Simulation summary

hybrid DFT (HSE06) run on Ge3N4 (germanium(IV) nitride) (space group No. 220) finished: computed energy band gap = 3.56 eV
hybrid DFT (HSE06) run on CrCsTe2 (space group No. 166) finished: computed energy band gap = 0.85 eV
SG4 run on Sn2SrBa2Sb4 (space group No. 12) finished: computed energy band gap = 0.00 eV
DFT (r2SCAN) run on ordered Nb3Mo3PbSi0.5Ge0.5 (space group No. 146) finished: computed energy band gap = 0.00 eV